Calculations on PrPdGeSi (No. 63) with r²SCAN, for the best-conducting or the mean polarisation yield an energy of the lowest plasmon for the best-conducting or the mean polarisation of 13.33 eV. Calculations on Sc5Ge3 (No. 193) with r²SCAN, for the best-conducting or the mean polarisation (remark: above a zero of ε1 at 0.39 eV that is too damped to count) yield an energy of the lowest plasmon for the best-conducting or the mean polarisation of 15.65 eV. Calculations on MgTiIn2 (P4/mmm) (wavelength: 633, thickness: 10) with PBEsol, for the best-conducting or the mean polarisation (remark: above a zero of ε1 at 0.78 eV that is too damped to count) yield an energy of the lowest plasmon for the best-conducting or the mean polarisation of 12.53 eV. Calculations on Mg5Ga2 (Ibam) with r²SCAN, for the best-conducting or the mean polarisation (remark: above a zero of ε1 at 0.96 eV that is too damped to count) yield an energy of the lowest plasmon for the best-conducting or the mean polarisation of 12.50 eV.